At the r2SCAN level, Cr$_{2}$C (space group Pnnm) shows an elastic shear modulus of 107 GPa, a modulus of elasticity of 251 GPa, a Poisson's ratio σ of 0.18, a theoretical density of 6.06 g/cm3, a B of 126 GPa and an elastic anisotropy (universal index) of 0.23.

According to r2SCAN, SnAu$_{2}$Mg (space group Pm) has an ε″ (interband, 3 eV) of 7.6 and an ε″ (interband, 5 eV) of 4.0.